First-principles data

1. ordered Mg₀.₅Cd₀.₅S in I4̄2d, #122: r2SCAN+rVV10 crystallographic density Dx 3.52 g/cm3, decomposition energy (negative if stable) 29 meV atom⁻¹, E_coh per atom 3.54 eV atom⁻¹
2. ZrNi₄Ge₂(310) slab in P4₂/mnm, #136, no spin: r2SCAN vacuum work function 4.35 eV